| Formula | Method | Remark | log10 of the pseudo-first-order rate constant in s⁻¹ at 100 Pa of co-reactant and 200 °C | log10 of the pseudo-first-order rate constant in s⁻¹ at 100 Pa of co-reactant and 300 °C | log10 of the pseudo-first-order rate constant in s⁻¹ at 100 Pa of co-reactant and 400 °C |
|---|---|---|---|---|---|
| gas-phase reaction IrH(PF3)4 + NH3 → Ir(NH2)(PF3)4 + H2 | transition-state theory on r²SCAN-D4//PBE0-D3(BJ) | not checked against measurements; a lower saddle may have been missed; the barrier from the reactants' complex may be much higher | -31.2 | -25.0 | -20.6 |